First-principles data

- AlZn<sub>2</sub>AgS<sub>4</sub> (space group I-42m, tetragonal): DFT-LDA bulk modulus 82 GPa
- YAl (space group Pm-3m), Sr substituting for Y, 1 in 16: HSE06 hybrid DFT (remark: doubtful) density of states within about 0.4 eV of the Fermi level 0.315 states/eV per atom
- NiNbGe (space group Pnma, orthorhombic): r2SCAN+rVV10 volume 14.0 Å³/atom
- PdEuKO<sub>3</sub> (space group C2/m, monoclinic), (100) face, film thickness 6.3 Å: r2SCAN meta-GGA net moment 1.00 μB/atom